We ran r2SCAN+rVV10 on the reaction Si-N + HF → Si-F + H-N of one molecule with one Si-N bond in amorphous hydrogenated silicon carbonitride (a-SiCN:H) containing 39 at.% hydrogen (Si$_{36}$N$_{22}$C$_{28}$H$_{54}$ model) (at one 1.72 Å bond picked as typical, with the attacked Si bonded to 3 N and 1 C, and the leaving N to 1 H and 2 Si at angles of 118° and 128° to the bond, before the molecule comes) (remark: the glass is a bond-switching model) and found that its Bader effective charge of the Si being attacked is 3.05 e and its Bader charge q(N) of the leaving atom is -1.97 e.